We ran DD-RSH-CAM on an interstitial H atom (Hᵢ) in Ba3 Nb2 O18 P4 (space group P1̄, No. 2) and found that its (1+/0) donor level above the valence band is 4.52 eV, its donor ionization energy (1+/0) is 2.69 eV, its acceptor ionization energy (0/1-) is 6.99 eV and its (0/1-) acceptor level below the conduction band is 0.22 eV.